Simulation summary

| Crystal | Space group | Functional | Result |
|---|---|---|---|
| Ag4 Al5 Cu1 | No. 123 | r2SCAN | spectral reflectance at 589 nm 74.67 %; refractive index n (λ = 589 nm) 1.591; extinction coefficient at 589 nm 4.292; extinction coefficient at 193 nm 1.671 |
| Mg2 Pd1 Y3 | No. 123 | PBEsol | spectral reflectance at 589 nm 51.63 %; refractive index n (λ = 589 nm) 2.304; extinction coefficient at 589 nm 2.853; refractive index n (λ = 193 nm) 0.961; extinction coefficient at 193 nm 2.086 |